{"formula": "free-standing (100) slab of nonpolar orthorhombic (Pbcn) Hf0.5Zr0.5O2 with 6 cation layers", "case": "indexed on a 4.9 × 5.7 × 5.2 Å cell, Hf and Zr in alternate planes, with 1 × (O replaced by NH) on each face per 30 Å² cell", "xc": "LDA on r2SCAN+rVV10 geometries", "remark": "not checked against measurements; it may have no barrier to the lower form; only metastable", "surface energy γ (mean of both faces, relative to the crystal and free NH3 and H2O at 0 K) [J/m²]": 2.7, "formation energy relative to bulk monoclinic P21/c and gas-phase NH3 and H2O at 0 K [meV per cation]": 1023.0}
{"formula": "freestanding HfO2 membrane with (210) faces and 8 cation layers, derived from the antipolar orthorhombic Pbca polymorph", "case": "indexed on a 10.0 × 5.2 × 5.0 Å cell, with 6 H2O taken up on each face per 73 Å² cell", "xc": "LDA on r2SCAN+rVV10 geometries", "remark": "the same calculation in r2SCAN+rVV10 missed its lab check", "surface energy γ (mean of both faces, relative to the crystal and free H2O at 0 K) [J/m²]": -0.7, "E_ads per H2O on the clean slab (negative if exothermic) [eV]": -1.955}
{"formula": "isolated slab with 4 metal-atom layers built from bulk P42/nmc ZrO2 in the (001) orientation", "case": "indexed on a 3.6 × 3.6 × 5.2 Å cell, with 2 H2O taken up on each face per 26 Å² cell", "xc": "PBEsol on r2SCAN+rVV10 geometries", "remark": "the same calculation in r2SCAN+rVV10 missed its lab check; it may have no barrier to the lower form; only metastable", "surface energy γ (mean of both faces, relative to the crystal and free H2O at 0 K) [J/m²]": -0.1, "E_ads per H2O on the clean slab (negative if exothermic) [eV]": -1.125}